Simulation summary

crystal	space group	system	method	strain normal to the (001) plane [%]
BSi2As	I-42d, No. 122	+0.75% biaxial strain in the (001) plane	HSE	-0.486
BeGaAlSe4	I-4	+0.8% biaxial strain in the (001) plane	HSE	-0.736